Computed values

## Cu(P(CH3)3)(acac) adsorbed on Al/Cu-terminated θ-CuAl2(101), acac: acetylacetonate
detailed balance with unit sticking on RPBE//rev-vdW-DF2 results
remark: the same calculation in rev-vdW-DF2 missed its lab check on binding energies; some starts fell apart, so it may be short-lived
log10 of the thermal desorption rate constant k$_{des}$ in s⁻¹ at 200 °C: 10.0
log10 of the thermal desorption rate constant k$_{des}$ in s⁻¹ at 300 °C: 11.5
log10 of the thermal desorption rate constant k$_{des}$ in s⁻¹ at 400 °C: 12.5

## adsorbed Rh(CH$_2$CHCH$_2$)$_3$ on Rh(100)
detailed balance with unit sticking on optB88-vdW//rev-vdW-DF2 results
remark: the same calculation in rev-vdW-DF2 missed its lab check on binding energies; a bond is so stretched that an adsorbate may be little more than its pieces
log10 of the thermal desorption rate constant k$_{des}$ in s⁻¹ at 200 °C: -26.5
log10 of the thermal desorption rate constant k$_{des}$ in s⁻¹ at 300 °C: -18.7
log10 of the thermal desorption rate constant k$_{des}$ in s⁻¹ at 400 °C: -13.3

## Ir(hfac)(CO)$_2$ on the Ir(100) surface, hfac: hexafluoroacetylacetonate
detailed balance with unit sticking on RPBE//rev-vdW-DF2 results
remark: the same calculation in rev-vdW-DF2 missed its lab check on binding energies
log10 of the thermal desorption rate constant k$_{des}$ in s⁻¹ at 200 °C: 8.5
log10 of the thermal desorption rate constant k$_{des}$ in s⁻¹ at 300 °C: 10.3
log10 of the thermal desorption rate constant k$_{des}$ in s⁻¹ at 400 °C: 11.5

## Al(CH3CH(CH2)CH3)F2 adsorbed on Al-terminated Ni2Al3(10-11)
detailed balance with unit sticking on rev-vdW-DF2 results
remark: this method missed its lab check on binding energies
log10 of the thermal desorption rate constant k$_{des}$ in s⁻¹ at 200 °C: -7.1
log10 of the thermal desorption rate constant k$_{des}$ in s⁻¹ at 300 °C: -2.8
log10 of the thermal desorption rate constant k$_{des}$ in s⁻¹ at 400 °C: 0.3